{"formula": "Cr3Ru3P2", "sg": "Pm, no. 6", "xc": "DFT-LDA", "heat of formation [eV/atom]": -0.10}
{"formula": "Ti2Ta3NbN6", "sg": "P-6m2, no. 187", "xc": "SevenNet-l3i5 (machine-learned potential)", "heat of formation [eV/atom]": -1.29}
{"formula": "MnFe2Ru2Ni7", "sg": "Pmmm", "xc": "DFT (PBE)", "heat of formation [eV/atom]": 0.02}
{"formula": "W3MoO12", "sg": "P4/mmm", "xc": "DFT (PBE)", "heat of formation [eV/atom]": -2.08}
{"formula": "SnSi2", "sg": "Fm-3m, no. 225", "xc": "DFT (r2SCAN)", "remark": "doubtful: it includes the strain energy of another functional's geometry", "heat of formation [eV/atom]": 0.88}
{"formula": "MoPN3", "sg": "Amm2", "xc": "DFT-LDA", "heat of formation [eV/atom]": -0.80}
{"formula": "Ag6CS", "sg": "P-6m2, no. 187", "xc": "DFT (PBEsol)", "remark": "doubtful: it includes the strain energy of another functional's geometry", "heat of formation [eV/atom]": 0.69}
{"formula": "Bi4O3S3", "sg": "C2, no. 5", "xc": "PBE+D3(BJ)", "heat of formation [eV/atom]": -0.78}
{"formula": "EuAg2O2", "sg": "I41/amd, no. 141", "xc": "PBE+U", "heat of formation [eV/atom]": -1.42}
{"formula": "LaYRh6Al4", "sg": "P6/mmm, no. 191", "xc": "rev-vdW-DF2", "heat of formation [eV/atom]": -0.87}
{"formula": "In4B2P5As", "sg": "Pm, no. 6", "xc": "PET-OMAD-S (machine-learned potential)", "heat of formation [eV/atom]": -0.01}
{"formula": "Sr5Hg4Al", "sg": "P4/mmm, no. 123", "xc": "DFT (PBEsol)", "heat of formation [eV/atom]": -0.48}